Computed values

Within PBEsol+DMFT, Cr3Si in Pm-3n is found to have a long-time d-shell moment in the paramagnet (maximum over sites) of 0.145 μB, a largest instantaneous d-shell magnetic moment of 1.917 μB and a quasiparticle mass enhancement of 1.240.